According to r2SCAN+rVV10, ordered Cd$_{0.5}$Zn$_{0.5}$S (Cmmm) has a net magnetic moment of 0.0 μB/atom.

At the r2SCAN level, Ag$_{24}$TaO$_4$(PO$_4$)$_7$(110) surface (I23) (remark: may be polar) shows a surface energy of 0.5 J/m2.

At the r2SCAN level, LiZn2BS4 (Pna21) (remark: no self-trapped carrier was found) shows a hole self-trapping energy of 0.00 eV.

At the HSE06 level, Ba$_2$SrSc$_2$WO$_9$ (P-3m1) shows a formation energy of -3.1 eV/atom.

At the r2SCAN level, CuAlGe$_2$P$_4$ (I-4) shows a density of 3.84 g/cm³, an energy above competing phases of -5 meV/atom and a cohesive energy of 3.90 eV/atom.

According to r2SCAN, Ni$_{12}$Si(310) surface (Im-3) has a work function of 4.8 eV.

According to r2SCAN+rVV10, Zn$_3$Al$_2$Ge$_3$As$_8$ (I-43m) has a net magnetic moment of 0.0 μB/atom.

According to r2SCAN, Li$_5$IrPd$_4$In$_6$(331) surface (F-43m) has an adsorption energy of whole CH4 in r2SCAN of -0.22 eV.

At the RPBE level, Lu$_3$Ru$_2$Ge$_3$(010) surface (Cmcm) shows an adsorption energy of whole N2 in RPBE of -0.44 eV.

According to r2SCAN, PdGa$_2$ (Im-3m) has a bulk modulus of 111 GPa.

According to r2SCAN, Hf6C5 (C2/m) (no spin) has a volume of 14 Å³/atom.

At the r2SCAN level, the (110) surface of TaMo7Ge4Si12 (I4/mmm) shows a surface energy of 2.2 J/m2.

At the r2SCAN+rVV10 level, rock-salt MgTe shows a formation energy of -1.0 eV/atom. In experiments on MgTe (phase not stated), the formation enthalpy is -50 kcal/mol, or -1.08 eV/atom (298 K).

At the r2SCAN+U level, Bi$_2$Fe$_4$O$_9$ (Pbam) shows a capacity on filling it with Li of 67 mAh/g.

According to HSE06, YInS$_2$ (R-3m) has a formation energy of -1.6 eV/atom.

According to MS2, NaAu4In2 (I4/mmm) has a volume of 20 Å³/atom.

According to a learned potential, on slabs that it relaxed and DFT didn't, Ag5Al3Se6I2 (I-43m) has a mean surface energy of the equilibrium shape, from slabs that a learned potential relaxed and DFT didn't of 0.50 J/m², a share of the equilibrium shape on its main form of face, from slabs that a learned potential relaxed and DFT didn't of 84 %, a flatness of the equilibrium shape, from slabs that a learned potential relaxed and DFT didn't of 1, an elongation of the equilibrium shape, from slabs that a learned potential relaxed and DFT didn't of 1 and a sphericity of the equilibrium shape, from slabs that a learned potential relaxed and DFT didn't of 0.93.

According to r2SCAN, Tb2Al2Si3 (R-3m) (elements: metals) has an energy of the cheapest swap of two unlike atoms of 1.68 eV.

At the r2SCAN level, MoNiPt (Pmmn) shows a volume of 14 Å³/atom.

At the r2SCAN level, ordered Ga$_{0.5}$Al$_{1.5}$Te$_3$ (P-1) shows a formation energy of -0.5 eV/atom.

At the r2SCAN level, NaSb(PO$_4$)$_2$ (C2/m) shows a volume of 13 Å³/atom.

At the HSE06 level, Ga$_2$Al$_5$IrO$_{12}$ (R3) shows a complexity factor of the electrons in HSE06 of 1, an electron mass in HSE06, in the lightest direction of 0.39 mₑ, an electron mass in HSE06, in the heaviest direction of 0.42 mₑ, a least vertical distance from the electrons' band to the next, near its edge, in HSE06 of 0.79 eV, an assured complexity factor of the electrons in HSE06 of 1 and an assured density-of-states mass of the electrons in HSE06 of 0.39 mₑ.

At the r2SCAN+rVV10 level, the (001) surface of Ta2NbTe2 (I4/mmm) shows a surface energy of 0.2 J/m2.

At the r2SCAN level, SrZn2As2 (P-3m1) shows a volume of 22 Å³/atom.